Relaxed structures from a DFT study of the reaction Ta-O-H* + TiCl4 → Ta-O-TiCl3* + HCl (next cycle's ligand exchange; following O-H* + TaCl5 → O-TaCl4* + HCl and then O-TaCl4* + H2O → O-TaCl3(OH)* + HCl and then O-TaCl3(OH)* + H2O → O-TaCl2(OH)2* + HCl and then O-TaCl2(OH)2* + H2O → O-TaCl(OH)3* + HCl and then O-TaCl(OH)3* + H2O → O-Ta(OH)4* + HCl; the grafted Ta is bonded to one O and one OH of the surface) on α-cristobalite SiO2(101) with 4.9 single silanols per nm²

They can include metastable forms, forms that only their symmetry keeps from distorting, and reference structures, such as a clean host or a free molecule. Many lattices were held, and may come from another functional. Learned potentials proposed many of the starting structures, and made any amorphous part.

A slab (4 Cl, 19 H, 68 O, 32 Si, 1 Ta and 1 Ti atoms), relaxed in r2SCAN+rVV10 with the first 40 atoms held:
125
Lattice="12.8567 0 0 -2.0524 12.6918 0 0 0 25" pbc="T T F"
H 7.08 2.814 6
H 3.353 5.987 6
H -0.375 9.16 6
H 8.755 12.333 6
H 1.73 0.184 6.474
H 10.859 3.357 6.474
H 7.132 6.53 6.474
H 3.405 9.703 6.474
O 5.86 1.102 7.332
O 2.133 4.275 7.332
O 11.262 7.448 7.332
O 7.535 10.621 7.332
Si 6.589 2.542 7.355
Si 2.862 5.715 7.355
Si -0.866 8.888 7.355
Si 8.264 12.061 7.355
Si 2.254 0.294 7.843
O 9.266 0.518 7.774
Si 11.383 3.467 7.843
O 5.539 3.691 7.774
Si 7.656 6.64 7.843
O 1.812 6.864 7.774
Si 3.929 9.813 7.843
O 10.942 10.037 7.774
O 0 2.816 7.898
O 9.129 5.989 7.898
O 5.402 9.162 7.898
O 1.675 12.335 7.898
Si 5.232 0.017 8.345
O 2.383 1.84 8.29
Si 1.505 3.19 8.345
O 11.512 5.013 8.29
Si 10.634 6.363 8.345
O 7.785 8.186 8.29
Si 6.907 9.536 8.345
O 4.058 11.358 8.29
O 7.806 2.577 8.414
O 4.078 5.75 8.414
O 0.351 8.923 8.414
O 9.48 12.096 8.414
Si 9.11 1.725 8.844
Si 1.653 8.061 8.848
O 10.409 2.68 8.867
Si 5.372 4.89 8.854
O 6.68 5.843 8.869
O 2.952 9.025 8.867
Si 10.785 11.238 8.859
O -0.772 12.197 8.864
O 5.241 0.686 9.818
O 1.515 3.875 9.798
O 6.893 10.172 9.833
O 10.647 6.951 9.85
O 8.938 1.145 10.34
O 5.132 4.307 10.342
O 1.485 7.439 10.327
O 10.64 10.67 10.368
O 0.147 2.165 11.221
Si 0.869 3.616 11.247
O 1.782 11.688 11.217
Si 4.587 0.426 11.266
Si 10.027 6.739 11.326
O 5.573 8.424 11.287
Si 6.287 9.876 11.296
O 9.203 5.345 11.38
O -0.179 4.785 11.613
O 9.034 7.978 11.634
O 3.563 1.592 11.687
O 5.186 11.005 11.694
Si 9.461 1.337 11.859
Si 5.672 4.442 11.863
Si 1.98 7.656 11.852
Si -1.723 10.883 11.904
O 7.135 3.775 11.974
O 10.939 0.746 12.079
O 3.452 7.036 12.11
O 2.127 9.232 12.162
O -0.249 10.269 12.171
O 9.519 2.884 12.307
O 2.068 3.682 12.321
O 5.83 5.996 12.284
Si 1.318 10.611 12.34
O -1.6 12.449 12.276
O 5.802 0.428 12.356
Si 12.477 1.139 12.368
Si 8.629 4.231 12.403
O 11.196 6.764 12.44
Si 4.999 7.372 12.383
O 7.477 9.967 12.381
Si 5.07 12.251 12.706
O 8.437 0.465 12.76
Si 3.311 2.772 12.786
Si -0.329 5.899 12.793
O 0.927 6.922 12.819
Si 8.8 9.114 12.765
O 4.66 3.666 12.858
O 10.075 10.105 12.851
O -0.21 1.848 13.819
O 1.758 11.23 13.772
O 8.693 4.887 13.885
O 5.19 8.024 13.879
H 0.691 1.888 14.18
O 2.822 2.171 14.203
O -0.451 5.209 14.243
H 6.109 8.094 14.184
O 8.414 8.43 14.191
H -0.611 4.26 14.292
O 4.809 11.694 14.251
H 5.351 0.982 14.396
H 8.921 7.663 14.479
H 8.453 4.325 14.631
H 3.427 1.647 14.759
H 4.105 8.995 14.861
H 5.305 12.273 14.888
O 4.903 0.658 15.193
O 3.45 9.548 15.345
Ta 2.787 11.271 15.388
Cl 7.807 1.498 15.665
Cl 5.419 3.553 16.449
O 1.377 11.089 16.579
O 3.993 12.026 16.872
Ti 5.826 1.432 16.984
H 1.178 11.794 17.231
H 4.274 11.551 17.661
Cl 3.735 1.118 17.926
Cl 6.918 1.488 18.9

A slab (4 Cl, 19 H, 68 O, 32 Si, 1 Ta and 1 Ti atoms), relaxed in r2SCAN+rVV10 with the first 40 atoms held:
125
Lattice="12.8567 0 0 -2.0524 12.6918 0 0 0 25" pbc="T T F"
H 7.08 2.814 6
H 3.353 5.987 6
H -0.375 9.16 6
H 8.755 12.333 6
H 1.73 0.184 6.474
H 10.859 3.357 6.474
H 7.132 6.53 6.474
H 3.405 9.703 6.474
O 5.86 1.102 7.332
O 2.133 4.275 7.332
O 11.262 7.448 7.332
O 7.535 10.621 7.332
Si 6.589 2.542 7.355
Si 2.862 5.715 7.355
Si -0.866 8.888 7.355
Si 8.264 12.061 7.355
Si 2.254 0.294 7.843
O 9.266 0.518 7.774
Si 11.383 3.467 7.843
O 5.539 3.691 7.774
Si 7.656 6.64 7.843
O 1.812 6.864 7.774
Si 3.929 9.813 7.843
O 10.942 10.037 7.774
O 0 2.816 7.898
O 9.129 5.989 7.898
O 5.402 9.162 7.898
O 1.675 12.335 7.898
Si 5.232 0.017 8.345
O 2.383 1.84 8.29
Si 1.505 3.19 8.345
O 11.512 5.013 8.29
Si 10.634 6.363 8.345
O 7.785 8.186 8.29
Si 6.907 9.536 8.345
O 4.058 11.358 8.29
O 7.806 2.577 8.414
O 4.078 5.75 8.414
O 0.351 8.923 8.414
O 9.48 12.096 8.414
Si 5.37 4.891 8.84
Si 9.107 1.72 8.856
O 10.41 2.675 8.868
O 6.68 5.84 8.871
Si 1.654 8.061 8.85
O 2.952 9.025 8.866
Si 10.782 11.238 8.857
O -0.773 12.194 8.866
O 5.262 0.685 9.81
O 1.536 3.835 9.823
O 10.691 6.994 9.829
O 6.886 10.192 9.828
O 5.101 4.287 10.315
O 1.502 7.431 10.329
O 8.927 1.161 10.367
O 10.595 10.67 10.36
O 1.766 11.698 11.194
Si 4.598 0.42 11.251
O 0.17 2.145 11.275
Si 0.923 3.582 11.29
O 9.283 5.317 11.255
Si 10.067 6.734 11.291
O 5.55 8.473 11.272
Si 6.29 9.914 11.301
O 3.586 1.613 11.627
O 9.035 7.934 11.619
O -0.109 4.767 11.657
O 5.235 11.063 11.747
Si 5.699 4.46 11.798
Si 9.44 1.355 11.895
O 7.173 3.819 11.878
Si 1.994 7.677 11.854
Si -1.747 10.852 11.89
O 10.918 0.755 12.107
O 3.466 7.061 12.133
O 2.129 9.258 12.128
O -0.269 10.233 12.086
O 5.843 6.013 12.2
O 5.787 0.437 12.349
O 9.523 2.906 12.333
Si 8.664 4.275 12.323
Si 1.283 10.616 12.303
O -1.633 12.411 12.297
Si 12.465 1.112 12.397
O 2.118 3.629 12.382
O 11.22 6.745 12.419
Si 5.021 7.391 12.357
O 7.497 9.95 12.372
O 8.412 0.526 12.844
Si 3.39 2.725 12.792
O 4.739 3.66 12.848
Si -0.297 5.906 12.804
O 0.942 6.947 12.826
Si 8.8 9.068 12.75
Si 5.043 12.297 12.774
O 10.08 10.05 12.85
O 8.709 5.049 13.752
O 1.616 11.24 13.755
O -0.222 1.795 13.864
O 5.286 7.984 13.862
H 6.217 8.074 14.13
H 0.669 1.792 14.242
O 3.046 2.084 14.224
H 5.917 3.088 14.204
O 8.397 8.355 14.161
H -0.576 4.294 14.328
O -0.437 5.245 14.267
O 4.69 11.718 14.286
H 8.831 7.517 14.365
H 8.347 4.556 14.5
H 3.634 1.48 14.724
H 4.107 8.889 14.704
Cl 6.861 2.715 15.018
H 5.251 12.007 15.018
O 3.338 9.373 15.071
Ta 2.571 11.032 15.413
O 4.582 0.304 15.738
O 1.166 10.495 16.51
O 3.864 11.423 16.946
Ti 5.173 0.695 17.411
H 0.962 10.911 17.363
Cl 4.3 2.727 17.574
H 4.211 10.788 17.579
Cl 7.289 1.135 17.998
Cl 1.867 12.409 19.001

A slab (4 Cl, 19 H, 68 O, 32 Si, 1 Ta and 1 Ti atoms), relaxed in r2SCAN+rVV10 with the first 40 atoms held:
125
Lattice="12.8567 0 0 -2.0524 12.6918 0 0 0 25" pbc="T T F"
H 7.08 2.814 6
H 3.353 5.987 6
H -0.375 9.16 6
H 8.755 12.333 6
H 1.73 0.184 6.474
H 10.859 3.357 6.474
H 7.132 6.53 6.474
H 3.405 9.703 6.474
O 5.86 1.102 7.332
O 2.133 4.275 7.332
O 11.262 7.448 7.332
O 7.535 10.621 7.332
Si 6.589 2.542 7.355
Si 2.862 5.715 7.355
Si -0.866 8.888 7.355
Si 8.264 12.061 7.355
Si 2.254 0.295 7.843
O 9.267 0.518 7.774
Si 11.383 3.467 7.843
O 5.539 3.691 7.774
Si 7.656 6.64 7.843
O 1.812 6.864 7.774
Si 3.929 9.813 7.843
O 10.941 10.037 7.774
O 0 2.816 7.898
O 9.129 5.989 7.898
O 5.402 9.162 7.898
O 1.675 12.335 7.898
Si 5.232 0.017 8.345
O 2.383 1.84 8.29
Si 1.505 3.19 8.345
O 11.512 5.013 8.29
Si 10.634 6.363 8.345
O 7.785 8.186 8.29
Si 6.907 9.536 8.345
O 4.058 11.358 8.29
O 7.806 2.577 8.414
O 4.078 5.75 8.414
O 0.351 8.923 8.414
O 9.481 12.096 8.414
Si 9.106 1.721 8.847
Si 5.375 4.892 8.84
Si 1.655 8.061 8.849
O 10.408 2.676 8.867
O 6.68 5.845 8.867
O 2.951 9.027 8.866
Si 10.784 11.238 8.859
O -0.774 12.197 8.865
O 5.218 0.689 9.814
O 1.526 3.846 9.817
O 10.663 6.957 9.846
O 6.892 10.206 9.82
O 8.907 1.137 10.338
O 5.149 4.284 10.316
O 1.513 7.425 10.326
O 10.638 10.664 10.367
O 5.578 8.47 11.249
Si 4.61 0.429 11.282
O 0.172 2.152 11.272
Si 0.904 3.596 11.281
Si 10.07 6.736 11.33
Si 6.301 9.916 11.292
O 1.787 11.701 11.265
O 9.277 5.328 11.394
O -0.134 4.775 11.65
O 9.057 7.955 11.646
O 3.586 1.601 11.719
O 5.217 11.033 11.744
Si 9.464 1.311 11.848
Si 5.744 4.471 11.806
Si 2.035 7.654 11.843
O 7.191 3.775 11.919
Si -1.705 10.856 11.898
O 10.941 0.689 11.99
O 3.511 7.036 12.1
O 2.167 9.232 12.132
O -0.232 10.233 12.138
O 5.929 6.033 12.164
O 5.835 0.458 12.333
O 9.574 2.859 12.288
Si 5.065 7.381 12.332
O -1.584 12.421 12.288
Si 12.458 1.09 12.36
O 2.106 3.66 12.361
Si 8.681 4.203 12.389
O 11.255 6.78 12.427
O 7.511 9.969 12.357
Si 1.329 10.589 12.354
O 8.455 0.486 12.803
Si 3.414 2.815 12.772
O 4.711 3.768 12.828
Si -0.276 5.918 12.803
O 0.995 6.918 12.825
Si 8.815 9.104 12.76
Si 5.07 12.283 12.758
O 10.104 10.075 12.857
O 12.52 1.761 13.839
O 5.311 7.974 13.841
O 1.711 11.149 13.822
O 8.724 4.826 13.888
H 6.238 8.061 14.123
O 8.395 8.428 14.183
H 0.492 1.698 14.327
O 3.156 2.176 14.257
O -0.383 5.264 14.274
O 4.779 11.736 14.291
H 12.042 4.409 14.36
H 8.922 7.691 14.511
H 8.423 4.255 14.606
H 4.236 8.875 14.764
H 4.109 0.954 14.88
H 5.124 12.417 14.927
H 3.396 2.742 15.019
O 3.546 9.407 15.223
Ta 2.773 11.074 15.424
O 4.667 0.398 15.474
Cl 7.414 1.685 15.703
O 1.453 10.656 16.66
Cl 4.688 3.233 16.77
O 4.009 11.848 16.888
Ti 5.563 1.167 17.143
H 1.204 11.324 17.335
H 4.363 11.365 17.642
Cl 3.703 0.512 18.374
Cl 6.848 1.328 18.942

A slab (4 Cl, 19 H, 68 O, 32 Si, 1 Ta and 1 Ti atoms), relaxed in r2SCAN+rVV10 with the first 40 atoms held:
125
Lattice="12.8567 0 0 -2.0524 12.6918 0 0 0 25" pbc="T T F"
H 7.08 2.814 6
H 3.353 5.987 6
H -0.375 9.16 6
H 8.755 12.333 6
H 1.73 0.184 6.474
H 10.859 3.357 6.474
H 7.132 6.53 6.474
H 3.405 9.703 6.474
O 5.86 1.102 7.332
O 2.133 4.275 7.332
O 11.262 7.448 7.332
O 7.535 10.621 7.332
Si 6.589 2.542 7.355
Si 2.862 5.715 7.355
Si -0.866 8.888 7.355
Si 8.264 12.061 7.355
Si 2.254 0.295 7.843
O 9.267 0.518 7.774
Si 11.383 3.467 7.843
O 5.539 3.691 7.774
Si 7.656 6.64 7.843
O 1.812 6.864 7.774
Si 3.929 9.813 7.843
O 10.941 10.037 7.774
O 0 2.816 7.898
O 9.129 5.989 7.898
O 5.402 9.162 7.898
O 1.675 12.335 7.898
Si 5.232 0.017 8.345
O 2.383 1.84 8.29
Si 1.505 3.19 8.345
O 11.512 5.013 8.29
Si 10.634 6.363 8.345
O 7.785 8.186 8.29
Si 6.907 9.536 8.345
O 4.058 11.358 8.29
O 7.806 2.577 8.414
O 4.078 5.75 8.414
O 0.351 8.923 8.414
O 9.481 12.096 8.414
Si 9.104 1.721 8.846
Si 5.375 4.892 8.839
Si 1.655 8.06 8.849
O 10.409 2.674 8.868
O 6.681 5.846 8.867
O 2.951 9.027 8.865
Si 10.784 11.239 8.861
O -0.773 12.198 8.865
O 5.226 0.688 9.814
O 1.529 3.833 9.822
O 10.668 6.957 9.846
O 6.894 10.203 9.821
O 8.89 1.136 10.334
O 5.15 4.284 10.314
O 1.512 7.422 10.325
O 10.637 10.678 10.374
O 5.581 8.46 11.245
Si 4.619 0.422 11.281
O 0.165 2.153 11.288
Si 0.916 3.588 11.291
Si 10.08 6.725 11.331
Si 6.304 9.906 11.292
O 1.792 11.695 11.254
O 9.299 5.31 11.386
O 3.595 1.592 11.719
O -0.118 4.771 11.654
O 9.056 7.934 11.65
O 5.22 11.021 11.748
Si 9.46 1.297 11.839
Si 5.753 4.465 11.801
Si 2.037 7.649 11.842
O 10.938 0.665 11.947
O 7.203 3.772 11.901
Si -1.708 10.853 11.908
O 3.513 7.03 12.095
O 2.168 9.228 12.128
O -0.231 10.239 12.137
O 5.935 6.028 12.164
O 5.84 0.444 12.337
O 9.578 2.842 12.291
Si 5.067 7.373 12.329
Si 1.333 10.588 12.347
O -1.602 12.412 12.335
Si 12.442 1.085 12.359
O 2.12 3.649 12.368
Si 8.692 4.192 12.382
O 11.264 6.777 12.428
O 7.515 9.955 12.357
O 8.46 0.471 12.804
Si 3.428 2.803 12.777
O 4.726 3.759 12.824
Si -0.269 5.911 12.807
O 0.997 6.918 12.827
Si 8.816 9.086 12.761
Si 5.074 12.268 12.764
O 10.106 10.056 12.858
O 12.508 1.805 13.818
O 5.309 7.97 13.838
O 1.719 11.151 13.812
O 8.72 4.823 13.876
H 6.234 8.053 14.124
O 8.399 8.412 14.186
O 3.203 2.162 14.262
H -0.63 4.316 14.328
O -0.399 5.249 14.272
O 4.788 11.716 14.297
H 0.099 1.356 14.539
H 8.914 7.661 14.5
H 8.434 4.254 14.601
H 4.226 8.869 14.767
H 4.14 0.955 14.874
H 5.139 12.393 14.937
H 3.417 2.741 15.019
O 3.532 9.395 15.225
Ta 2.767 11.066 15.421
O 4.701 0.39 15.461
Cl 7.481 1.601 15.786
O 1.417 10.655 16.63
Cl 4.781 3.243 16.749
O 3.974 11.816 16.917
Ti 5.557 1.146 17.152
H 1.161 11.33 17.296
H 4.323 11.327 17.67
Cl 3.615 0.555 18.289
Cl 6.765 1.268 19.007

A slab (4 Cl, 19 H, 68 O, 32 Si, 1 Ta and 1 Ti atoms), relaxed in r2SCAN+rVV10 with the first 40 atoms held:
125
Lattice="12.8567 0 0 -2.0524 12.6918 0 0 0 25" pbc="T T F"
H 7.08 2.814 6
H 3.353 5.987 6
H -0.375 9.16 6
H 8.755 12.333 6
H 1.73 0.184 6.474
H 10.859 3.357 6.474
H 7.132 6.53 6.474
H 3.405 9.703 6.474
O 5.86 1.102 7.332
O 2.133 4.275 7.332
O 11.262 7.448 7.332
O 7.535 10.621 7.332
Si 6.589 2.542 7.355
Si 2.862 5.715 7.355
Si -0.866 8.888 7.355
Si 8.264 12.061 7.355
Si 2.254 0.295 7.843
O 9.267 0.518 7.774
Si 11.383 3.467 7.843
O 5.539 3.691 7.774
Si 7.656 6.64 7.843
O 1.812 6.864 7.774
Si 3.929 9.813 7.843
O 10.941 10.037 7.774
O 0 2.816 7.898
O 9.129 5.989 7.898
O 5.402 9.162 7.898
O 1.675 12.335 7.898
Si 5.232 0.017 8.345
O 2.383 1.84 8.29
Si 1.505 3.19 8.345
O 11.512 5.013 8.29
Si 10.634 6.363 8.345
O 7.785 8.186 8.29
Si 6.907 9.536 8.345
O 4.058 11.358 8.29
O 7.806 2.577 8.414
O 4.078 5.75 8.414
O 0.351 8.923 8.414
O 9.481 12.096 8.414
Si 5.375 4.887 8.847
Si 1.654 8.068 8.846
Si 9.108 1.719 8.854
O 10.407 2.677 8.865
O 6.676 5.848 8.868
O 2.956 9.024 8.868
Si 10.785 11.238 8.857
O -0.772 12.196 8.864
O 5.228 0.667 9.822
O 1.522 3.87 9.8
O 10.639 6.992 9.832
O 6.894 10.198 9.82
O 5.154 4.261 10.318
O 1.476 7.494 10.346
O 8.944 1.13 10.353
O 10.641 10.658 10.361
O 0.116 2.178 11.215
Si 0.861 3.616 11.243
Si 4.586 0.447 11.283
O 9.2 5.37 11.32
Si 9.999 6.776 11.298
O 5.531 8.527 11.296
Si 6.288 9.964 11.293
O 1.803 11.69 11.298
O 3.553 1.628 11.646
O -0.185 4.797 11.582
O 9.001 8.006 11.627
O 5.242 11.133 11.695
Si 5.686 4.451 11.835
Si 9.455 1.366 11.876
Si 1.962 7.663 11.876
Si -1.722 10.89 11.892
O 7.151 3.812 12.014
O 10.924 0.753 12.129
O 5.843 6.033 12.141
O 3.453 7.067 12.096
O 9.562 2.932 12.231
O -0.251 10.271 12.167
O -1.598 12.459 12.239
O 2.043 3.685 12.337
Si 5.007 7.386 12.312
O 2.108 9.22 12.308
O 5.792 0.505 12.364
Si 12.473 1.143 12.367
Si 8.659 4.266 12.384
O 11.179 6.803 12.402
O 7.486 10.021 12.369
Si 1.302 10.628 12.418
O 8.407 0.581 12.839
Si 3.32 2.791 12.769
O 4.644 3.727 12.833
Si -0.377 5.906 12.754
O 0.914 6.885 12.814
Si 8.798 9.143 12.759
Si 5.042 12.345 12.754
O 10.075 10.129 12.851
O -0.145 1.833 13.821
O 5.327 7.958 13.841
O 8.674 4.836 13.892
O 1.686 11.221 13.872
H 6.291 8.036 13.997
H 0.773 1.828 14.143
O 8.477 8.36 14.142
O 2.877 2.17 14.189
O -0.688 5.199 14.176
O 4.672 11.742 14.247
H -0.355 4.308 14.331
H 9.493 5.17 14.272
H 2.961 9.168 14.312
H 3.514 1.603 14.686
H 5.333 11.153 14.687
H 8.223 8.863 14.93
O 3.365 9.492 15.133
Cl 3.015 6.523 15.286
O 4.645 0.664 15.442
Ta 2.677 11.419 15.531
H 5.302 1.21 15.887
Ti 4.552 7.992 15.947
Cl 6.3 9.779 15.981
Cl 6.162 6.515 16.379
O 1.197 11.011 16.606
O 3.946 11.433 16.909
H 4.791 11.013 17.125
H 1.257 10.724 17.523
Cl 3.857 8.397 18.001

A slab (4 Cl, 19 H, 68 O, 32 Si, 1 Ta and 1 Ti atoms), relaxed in r2SCAN+rVV10 with the first 40 atoms held:
125
Lattice="12.8567 0 0 -2.0524 12.6918 0 0 0 25" pbc="T T F"
H 7.08 2.814 6
H 3.353 5.987 6
H -0.375 9.16 6
H 8.755 12.333 6
H 1.73 0.184 6.474
H 10.859 3.357 6.474
H 7.132 6.53 6.474
H 3.405 9.703 6.474
O 5.86 1.102 7.332
O 2.133 4.275 7.332
O 11.262 7.448 7.332
O 7.535 10.621 7.332
Si 6.589 2.542 7.355
Si 2.862 5.715 7.355
Si -0.866 8.888 7.355
Si 8.264 12.061 7.355
Si 2.254 0.294 7.843
O 9.266 0.518 7.774
Si 11.383 3.467 7.843
O 5.539 3.691 7.774
Si 7.656 6.64 7.843
O 1.812 6.864 7.774
Si 3.929 9.813 7.843
O 10.942 10.037 7.774
O 0 2.816 7.898
O 9.129 5.989 7.898
O 5.402 9.162 7.898
O 1.675 12.335 7.898
Si 5.232 0.017 8.345
O 2.383 1.84 8.29
Si 1.505 3.19 8.345
O 11.512 5.013 8.29
Si 10.634 6.363 8.345
O 7.785 8.186 8.29
Si 6.907 9.536 8.345
O 4.058 11.358 8.29
O 7.806 2.577 8.414
O 4.078 5.75 8.414
O 0.351 8.923 8.414
O 9.48 12.096 8.414
Si 1.653 8.068 8.847
Si 9.108 1.719 8.856
O 10.408 2.676 8.866
Si 5.378 4.889 8.852
O 6.677 5.851 8.866
O 2.955 9.023 8.868
Si 10.783 11.237 8.859
O -0.773 12.195 8.866
O 5.219 0.665 9.824
O 1.508 3.861 9.805
O 10.674 7.004 9.82
O 6.886 10.199 9.822
O 5.19 4.284 10.338
O 1.465 7.494 10.345
O 8.935 1.144 10.36
O 10.62 10.655 10.36
O 0.104 2.168 11.236
Si 0.84 3.612 11.248
O 9.169 5.367 11.22
Si 9.976 6.772 11.25
Si 4.564 0.457 11.283
O 5.485 8.548 11.288
Si 6.263 9.973 11.289
O 1.765 11.707 11.301
O 8.973 8.003 11.538
O 3.542 1.653 11.635
O -0.212 4.794 11.577
O 5.239 11.158 11.694
Si 9.429 1.382 11.889
Si 5.673 4.498 11.871
Si 1.931 7.675 11.88
Si 11.096 10.866 11.9
O 7.145 3.894 12.126
O 3.419 7.082 12.115
O 10.894 0.772 12.156
O 9.54 2.952 12.241
O 5.808 6.079 12.186
O -0.283 10.267 12.169
O 2.02 3.699 12.342
Si 4.966 7.434 12.34
O 2.07 9.233 12.305
O -1.656 12.433 12.262
O 5.765 0.511 12.368
Si 12.45 1.136 12.39
Si 8.683 4.315 12.364
O 11.118 6.785 12.396
O 7.457 9.999 12.375
Si 1.266 10.642 12.419
Si -0.419 5.91 12.737
Si 8.757 9.094 12.72
O 8.371 0.609 12.849
Si 3.302 2.808 12.767
O 4.62 3.752 12.838
O 0.865 6.895 12.803
O 10.046 10.064 12.84
Si 5.016 12.354 12.766
O -0.153 1.819 13.842
O 8.899 5.005 13.822
O 5.272 8.054 13.848
O 1.637 11.239 13.872
H 6.225 8.233 14.005
O 8.336 8.329 14.09
H 0.768 1.815 14.157
O 2.861 2.177 14.182
H 9.794 4.949 14.188
O -0.766 5.204 14.159
H 8.683 7.449 14.284
O 4.636 11.746 14.251
H -0.293 4.399 14.399
H 2.843 9.161 14.402
H 3.506 1.621 14.684
H 5.282 11.149 14.705
O 3.277 9.524 15.189
Cl 2.967 6.582 15.266
O 4.63 0.7 15.424
Ta 2.609 11.452 15.544
H 5.315 1.235 15.838
Ti 4.521 8.037 15.984
Cl 6.185 9.796 16.044
Cl 6.106 6.508 16.346
O 1.098 11.108 16.598
O 3.863 11.465 16.933
H 4.699 11.01 17.126
H 1.124 10.881 17.533
Cl 3.809 8.36 18.046

A slab (19 H, 68 O, 32 Si and 1 Ta atoms), relaxed in r2SCAN+rVV10 with the first 40 atoms held:
120
Lattice="12.8567 0 0 -2.0524 12.6918 0 0 0 25" pbc="T T F"
H 7.08 2.814 6
H 3.353 5.987 6
H -0.375 9.16 6
H 8.755 12.333 6
H 1.73 0.184 6.474
H 10.859 3.357 6.474
H 7.132 6.53 6.474
H 3.405 9.703 6.474
O 5.86 1.102 7.332
O 2.133 4.275 7.332
O 11.262 7.448 7.332
O 7.535 10.621 7.332
Si 6.589 2.542 7.355
Si 2.862 5.715 7.355
Si -0.866 8.888 7.355
Si 8.264 12.061 7.355
Si 2.254 0.294 7.843
O 9.266 0.518 7.774
Si 11.383 3.467 7.843
O 5.539 3.691 7.774
Si 7.656 6.64 7.843
O 1.812 6.864 7.774
Si 3.929 9.813 7.843
O 10.942 10.037 7.774
O 0 2.816 7.898
O 9.129 5.989 7.898
O 5.402 9.162 7.898
O 1.675 12.335 7.898
Si 5.232 0.017 8.345
O 2.383 1.84 8.29
Si 1.505 3.19 8.345
O 11.512 5.013 8.29
Si 10.634 6.363 8.345
O 7.785 8.186 8.29
Si 6.907 9.536 8.345
O 4.058 11.358 8.29
O 7.806 2.577 8.414
O 4.078 5.75 8.414
O 0.351 8.923 8.414
O 9.48 12.096 8.414
Si 9.108 1.72 8.854
O 10.408 2.677 8.866
Si 5.378 4.891 8.852
O 6.678 5.851 8.866
Si 1.651 8.063 8.852
O 2.953 9.021 8.867
Si 10.783 11.238 8.856
O -0.775 12.197 8.866
O 5.22 0.683 9.812
O 1.526 3.851 9.813
O 10.657 7.018 9.818
O 6.896 10.183 9.826
O 5.197 4.298 10.344
O 1.468 7.457 10.338
O 8.939 1.151 10.361
O 10.608 10.662 10.357
O 0.072 2.204 11.238
O 9.154 5.399 11.229
Si 4.549 0.481 11.263
Si 0.848 3.627 11.253
Si 9.967 6.801 11.254
O 5.434 8.583 11.308
Si 6.239 9.989 11.284
O 1.719 11.754 11.277
O 3.549 1.699 11.604
O -0.181 4.835 11.565
O 8.967 8.029 11.572
O 5.235 11.212 11.619
Si 9.42 1.408 11.889
Si 5.662 4.539 11.878
Si 1.923 7.706 11.874
Si 11.084 10.891 11.893
O 10.881 0.8 12.184
O 9.527 2.981 12.229
O 7.132 3.936 12.16
O 5.792 6.12 12.188
O 3.39 7.09 12.164
O 2.059 9.281 12.173
O -0.306 10.283 12.17
O -1.663 12.464 12.239
O 5.754 0.53 12.343
Si 12.441 1.161 12.387
O 2 3.678 12.384
Si 8.675 4.345 12.371
O 11.117 6.807 12.393
Si 4.936 7.47 12.378
O 7.42 10.017 12.388
Si 1.252 10.664 12.391
Si -0.41 5.943 12.728
Si 8.736 9.139 12.732
Si 5.013 12.377 12.719
Si 3.315 2.81 12.773
O 4.602 3.797 12.844
O 0.856 6.946 12.826
O 10.015 10.123 12.842
O 8.355 0.646 12.853
O -0.138 1.832 13.846
O 8.924 5.021 13.834
O 1.608 11.251 13.844
O 5.171 8.048 13.894
H 0.791 1.822 14.135
H 9.842 4.993 14.146
O -0.763 5.202 14.137
O 8.357 8.398 14.136
O 2.937 2.133 14.185
H 6.096 8.169 14.16
O 4.682 11.668 14.166
H -0.354 4.343 14.302
H 8.75 7.533 14.303
H 3.567 1.507 14.637
H 3.968 8.934 14.83
H 5.186 11.889 14.963
O 3.268 9.453 15.273
O 4.563 0.489 15.449
Ta 2.632 11.197 15.502
H 5.173 0.959 16.028
O 1.265 10.804 16.736
O 4.129 11.663 16.724
H 4.532 10.93 17.199
H 0.716 11.471 17.156
